formula; case; method; remark; result
clean Co(0001) surface; "C atom (in CH3N; bonded to 3 H and N) of the adsorbed product of the step NMe2* → NMe* + CH3* (earlier: NMe2 is adsorbed alone), at a coverage of 1.19/nm²"; RPBE ΔSCF on r2SCAN+rVV10 geometries; "its lab check passed, but had no case like this; the product may have lower forms"; E_B(C 1s) (E_F = 0, calibrated to one experimental line) 285.15 eV
clean (100) facet of the cubic polymorph of TaN (distorted structure); "C atom (bonded to 3 H and C; one of 2 alike) of intact adsorbed Ru(EtCp)2, at a coverage of 0.65/nm²"; PBEsol ΔSCF on r2SCAN+rVV10 geometries; "its lab check passed, but had no case like this; the thin slab distorts; the surface is metastable, as it has a lower form; a lower magnetic state wasn't used; partly dissociated, with a bond stretched by over 18%; the slab is probably too thin, so it may be 0.4 eV off; a bond of the surface opens; the hole is probably overscreened in this small cell; a charge-transfer final state, so the main line may lie higher"; E_B(C 1s) (E_F = 0, calibrated to one experimental line) 285.81 eV
clean Ta(110) surface; "C atom (in C5O5W; bonded to O and W, and to 3 Ta of the surface; one of 3 alike) of reacted W(CO)6 (split into C5O5W (on Ta) and CO (on Ta)), at a coverage of 0.81/nm²"; r2SCAN ΔSCF on r2SCAN+rVV10 geometries; "its lab check passed, but had no case like this; other products may be lower"; E_B(C 1s) (E_F = 0, calibrated to one experimental line) 284.40 eV
bare AlN (10-10) substrate; "C atom (bonded to 2 H and 2 C; one of 2 alike) of intact adsorbed Ru(EtCp)2, at a coverage of 0.59/nm²"; HSE06 ΔSCF on r2SCAN+rVV10 geometries; "its lab check passed, but had no case like this; partly dissociated, with a bond stretched by over 18%"; C 1s BE (vs. E_vac of the adsorbate-free surface, one-point calibration to experiment) 290.27 eV